* PbSiGe₃O₉ (P6̄c2): r2SCAN meta-GGA (remark: doubtful) harmonic average of the effective mass of holes over crystal directions 3.393 m_0
* calcium stannate (Cmcm): r2SCAN meta-GGA calculated E_g^dir 3.334 eV
* Pt₂PdIn₄, slab cut parallel to the (101̄1) plane, thickness: approx. 7 Å, indexing: ordered cell, substitution: Mg for outermost In: WC E_vac − E_F 3.73 eV
* (112̄0)-oriented MgZn₃Se₃Te surface (P3m1), t_film = 10.3 Å: r2SCAN meta-GGA surface energy 0.34 J m⁻²
* YLuNi8Cd2 (P-4m2): r2SCAN meta-GGA electronic density of states near the Fermi level (within about 0.4 eV) 0.791 states/eV per atom, mixing energy relative to YNi₄Cd and LuNi₄Cd in the F4̄3m structure 0.282 meV atom⁻¹
* LaTa₂N₄ (Cmcm), hafnium on the lanthanum site (Hf_La), site fraction 1/6: AM05 electronic density of states near the Fermi level (within about 0.4 eV) 0.189 states/eV per atom
* Ta2Nb4CN5 (C2/m), (100) surface, 5.6 Å film: DFT (PBEsol) surface energy 2.65 J m⁻²
* ZrNbMo₂Cr₄C₄ (I4mm): PET-OMat-S (machine-learned potential) bulk modulus B_0 238 GPa
* (101)-oriented Sc₃Rh₂Pt surface (P4/mmm), t_film = 9.1 Å: HSE06 hybrid DFT calculated bandgap 0.00 eV
* Au₆InSb (Pmm2): DFT (PBEsol) electronic density of states near the Fermi level (within about 0.4 eV) 0.283 states/eV per atom
* Sc₄Co₃Zn (P4/mmm), aluminum on the zinc site (Al_Zn), site fraction 1/4: r2SCAN+rVV10 (remark: doubtful) net spin magnetic moment per cell 3.797 μ_B
* Pt₂Co₅Al₇ (P2/m): DFT (PBEsol) magnetic moment 0.17 μ_B/atom